ordered Ga₀.₁₂₅Al₀.₈₇₅N (space group Amm2), neutral aluminum vacancy (site 3 of 5), 48-atom simulation cell by DFT (PBEsol) (remark: doubtful) -> net spin moment of the cell 0.398 μB, largest spin moment on one atom 0.042 μB
TiZr₂Hf₂S₁₀ (space group Cm), neutral sulfur vacancy (site 10 of 10), 30-atom simulation cell by r²SCAN+D3(BJ) -> net spin moment of the cell 2 μB, largest spin moment on one atom 0.600 μB
Rb2MgCdF6 (space group P4/mmm), neutral Cd vacancy, 40-atom cell by DFT (r2SCAN) (remark: doubtful) -> net spin moment of the cell 1.997 μB
chalcopyrite AlCuS₂ (space group I4̄2d), cobalt substitutional on aluminum, sublattice concentration 1/8 by DFT (PBEsol) -> net spin moment of the cell 2 μB, largest spin moment on one atom 1.602 μB